Simulation summary

PBE+D3(BJ) gives ordered MoS₀.₂₅Se₁.₇₅ (Cm) (ε_[010] = -1.6%, uniaxial) a maximum first-shell S–neighbour separation r_max of 2.406 Å and an average transverse strain of 0.291 %.
revTPSS gives Bi₃Al₂Ga (P3m1) (remark: doubtful) a DOS within ~0.2 eV of EF of 0.023 states/eV per atom.
PET-OMat-S (machine-learned potential) gives FeRuBi₂O₆ (R3) (+2% (0001) biaxial strain, out-of-plane dimension fixed) an E_strain of 9.636 meV per atom and an average in-plane stress (tensile positive) of 5.510 GPa.
MACE-MPA-0 (machine-learned potential) gives VNbN2 (P321) (remark: without LO-TO splitting) a highest phonon wavenumber at q = 0 (without LO–TO splitting) of 656 cm^-1.